Simulation summary

* Al1 N1, lithium on the aluminum site next to sulfur on the nitrogen site, charge +1, spin 1, about Cs symmetry, nucleus: Al with 4 N at 1.88 to 1.90 Å, 4.62 Å from the atom with the most spin, mean of 2 alike: PBEsol on HSE06 geometries (remark: the isotropic part lacks core polarization) isotropic hyperfine parameter a for ²⁷Al 1.51 MHz, axial part b of the aluminum-27 hyperfine interaction (A∥ = A_iso + 2b) 0.48 MHz